First-principles data

bcc W Σ5 (310)[001] symmetrical tilt grain boundary with N impurity, one impurity atom per 0.79 nm²; r²SCAN (remark: this method missed its lab check); E_seg at the most stable segregation site, relative to an interstitial site in bulk W (negative if bound): -2.39 eV